Simulation summary

Mo3Pt [Pm-3m] | r2SCAN meta-GGA | ΔHf -0.08 eV/atom
ordered Ti0.75Hf0.25Si [Pmmm] | DFT (PBE) | ΔHf -0.50 eV/atom
O3PbZr [Pnma] | SevenNet-0 (machine-learned potential) | ΔHf -2.46 eV/atom
spinel Al2CdSe4 | MACE-MPA-0+D3(BJ) (machine-learned potential) | ΔHf -0.80 eV/atom
Mg2NiSc [P6_3cm] | DFT (PBE) | ΔHf -0.18 eV/atom
ordered Ge0.875Si0.125 [P3m1] | r²SCAN+D3(BJ) (remark: doubtful: it includes the strain energy of another functional's geometry) | ΔHf 0.02 eV/atom
ordered Zr1.5Ti0.5NbN3 [Pm] | PET-OMAD-S (machine-learned potential) | ΔHf -1.69 eV/atom
Al6CoCu4Rh [P2/m] | SevenNet-l3i5 (machine-learned potential) | ΔHf -0.34 eV/atom